Computed values

Calculations on Cu replacing Ga, plus added H, near the interface of an amorphous SiO2 layer on amorphous InGaZnO4 (d_int = 2.8 Å (in a-InGaZnO4, from interface #1)) with HISS (remark: one site in one model; a metastable level in HSE06; the glass itself may hold the carrier; not checked against measurements) yield a (+1/0) charge transition level above the a-InGaZnO4 VBM of 0.93 eV.
With DFT-r2SCAN, we obtain for N interstitial near the amorphous Al2O3/amorphous InGaZnO4 interface (1.1 Å into the amorphous InGaZnO4 from interface 1, bonded to 1 Ga + 2 O at charge +3, bonded to 1 Al + 1 Ga + 1 O + 1 Zn at charge -1) (remark: one site in one model; a metastable level in HSE06; the glass itself may hold the carrier; a lower electronic state wasn't relaxed; the same calculation in HSE06 missed its lab check) a (+2/+1) charge transition level above the a-InGaZnO4 VBM of 1.00 eV.